Calculated properties

formula & space group & system & measured & theory & remark & result \\
\hline
V4CuAgGa2 & Pm & - & - & DFT (PBEsol) & - & mean density of states in a window of roughly ±0.2 eV centred on EF 0.658 states/eV per atom \\
Ir₂Ni₆PdRu₃ & Pmm2, orthorhombic & at the lattice parameters of Fe₃Ir₂PdNi₆ & - & HSEsol & - & mean density of states in a window of roughly ±0.4 eV centred on EF 0.883 states/eV per atom \\
AlAsSiS & P3m1 & +1% biaxial strain in the (0001) plane & - & rev-vdW-DF2 & - & onset of the high-absorption region (α ≥ 10/μm) 2.308 eV; optical reflectivity at a wavelength of 589 nm 32.89 %; refractive index at a wavelength of 589 nm 3.665; k at 589 nm 0.289; refractive index at a wavelength of 193 nm 1.534; k at 193 nm 2.918 \\
Al₄CdGa₂La & P4/mmm, tetragonal & - & - & HSE12s & - & computed band gap 0.00 eV \\
CrAl3 & I4/mmm & - & - & hybrid DFT (HSE06) & - & V/N 15.3 A^3/atom \\
cubic tin monotelluride & - & uniaxial [111] strain of +1.5%, laterally clamped & unstrained SnTe (rock salt, Fm-3m): refractive index = 6.5 (300 K) & mBJ & - & onset of the high-absorption region (α ≥ 10/μm) 0.852 eV; optical reflectivity at a wavelength of 589 nm 72.31 %; refractive index at a wavelength of 589 nm 3.101; k at 589 nm 5.289; refractive index at a wavelength of 193 nm 1.550; k at 193 nm 1.668 \\
AlGa₃Se₄Sn₄ & Pm, monoclinic & - & - & DFT-LDA & doubtful: it includes the strain energy of another functional's geometry & formation energy from the elements -0.24 eV/atom \\
AlSr₂Zn₃ & P6̄m2, hexagonal & -2% (112̄0) biaxial strain & - & PET-OMAD-S (machine-learned potential) & - & V/N 24.0 A^3/atom \\